r2SCAN meta-GGA run on fluorine at the Σ3 (111) coherent twin boundary with a [1-10] tilt axis in fcc copper, substituting for Cu, 1.51 solute atoms per nm² (remark: the solute's site lies off the boundary plane) finished: minimum F-Cu distance = 2.29 Å, Bader charge of the F solute = -0.75 e, additional expansion perpendicular to the boundary plane vs. the clean boundary = 0.02 Å